With r²SCAN+DMFT at 600 K with a fixed double counting, we obtain for CoZn3 in P-6m2 (double counting: fixed, bands: r2scan, kelvin: 600) (remark: with mostly assumed scattering) a κe(600 K) from paramagnetic DMFT of 51.9 W/m·K.